Computed values

| Compound | Space group | System | Functional | Remark | Result |
|---|---|---|---|---|---|
| alpha-Al2O3 | R-3c | Hf on Al's site next to Zr on Al's site, charge +1, spin 1/2, about C3 symmetry, nucleus: Al with 6 O at 1.81 to 1.99 Å, 2.93 Å from the atom with the most spin, mean of 3 alike | r²SCAN on HSE06 geometries | - | ²⁷Al nuclear quadrupole coupling constant (NQCC) 2.28 MHz; atomic spin population (Voronoi partitioning) 0.002 electrons |
| clean InN (10-10) | - | reaction GeH4(g) → GeH3* + H* (dissociative adsorption; GeH3 goes to the In atom and H to the N atom) at two bonded surface atoms (bare In and bare N), 1.61 nm² cell | transition-state theory on rev-vdW-DF2//r²SCAN+rVV10 | r2SCAN+rVV10 missed its lab check on barriers; the saddle may be that of another motion | log10 r (r in s⁻¹ per free site), from the gas phase at 1 Torr and 400 °C 4.3; log10 r (r in s⁻¹ per free site), from the gas phase at 1 Torr and 550 °C 4.1; log10 r (r in s⁻¹ per free site), from the gas phase at 1 Torr and 700 °C 4.0; base-10 logarithm of the rate constant (s⁻¹) at 400 °C, with an intermediate as the initial state 3.5; base-10 logarithm of the rate constant (s⁻¹) at 550 °C, with an intermediate as the initial state 5.2; base-10 logarithm of the rate constant (s⁻¹) at 700 °C, with an intermediate as the initial state 6.4 |
| HfF3-NHHf(OH)3 + HCl reaction in water (Hf–N cleavage, cluster model of an oxidized Hf nitride surface) | - | 3 further explicit waters, etchant at 1 mol/L, its parts already together, a path on which the metal first binds the new group | ωB97M-V/C-PCM//B3LYP-D4 | this method missed its lab check; the change with temperature is unreliable; the metal has fewer neighbors than in many solids, so may react far more easily than its film; the metal may hold too few waters; ωB97M-V's barriers on metals are below measured ones; forms with a further bridge, which can be much lower, were left out | log10 of the reaction rate per bond in 1/s from the Eyring equation at 80 °C with the preassociated etchant complex at 1 M 1.6 |
| AlF3 | - | recoiling Al atom, α-AlF3 structure, bonded to 6 F, 176-atom cell at 0 K, kicked about 3° off [10-10], 40° from pointing at a bonded neighbour, on a line that passes 1.1 Å from the F atom 1.4 Å ahead, one trajectory after a recoil of 81 eV | r²SCAN molecular dynamics | - | potential energy increase ΔU with respect to the ideal lattice after 3.28 fs 8.39 eV; potential energy increase ΔU with respect to the ideal lattice after 4.72 fs 13.51 eV; potential energy increase ΔU with respect to the ideal lattice after 7.28 fs 11.84 eV; potential energy increase ΔU with respect to the ideal lattice after 11.01 fs 13.80 eV; potential energy increase ΔU with respect to the ideal lattice after 15.95 fs 20.45 eV; potential energy increase ΔU with respect to the ideal lattice after 23.67 fs 24.59 eV |
| MgO | - | Na_Mg–N_O complex, charge 0, spin 1, about C2v symmetry, nucleus: O with 6 Mg at 2.09 to 2.15 Å, 2.92 Å from the atom with the most spin, mean of 2 alike | r²SCAN on HSE06 geometries | - | nuclear quadrupole coupling constant of ¹⁷O -1.16 MHz; atomic spin population (Voronoi partitioning) 0.060 electrons |
| one additional He atom incorporated in an amorphous Ru50Ta50 matrix | - | in one cell, at the most stable site, with nearby atoms Ta 1.98, Ta 2.13, Ta 2.56 Å away, without zero-point energy | RPBE on rescaled r²SCAN geometries | not checked against measurements; a learned potential made the glass | E_sol per atom at the most stable site, He gas reference 2.54 eV |
| an interstitial O2 molecule in amorphous In-Ga-Zn oxide (In:Ga:Zn = 5:1:3) | - | - | HSE06 (relaxed in HSE06) | a learned potential made the glass; not checked against measurements, and a related check on crystals missed | site-to-site standard deviation of the effective correlation energy U at void-adjacent sites 0.25 eV |
| HfZrO4 | Pc | Si on Hf's site next to a vacancy of O, on the O site with 2 Hf + 1 Zr neighbours at a mean 2.11 Å, net spin 1 μB at charge -1 and 0 μB at charge -2 | DD-r²SCAN | it has rearranged away from the named sites | double acceptor level (1-/2-) above E_v 5.29 eV; double acceptor level (1-/2-) below E_c 1.04 eV |